First-principles data

| Formula | Symmetry | System | Theory | Surface energy γ [J/m^2] |
|---|---|---|---|---|
| Y$_{2}$CrNiSi$_{4}$ | Pmmn | (105)-oriented surface | r²SCAN | 1.43 |
| nickel polonide | P4/nmm | (001)-oriented surface, NM calculation | r2SCAN+rVV10 | 0.31 |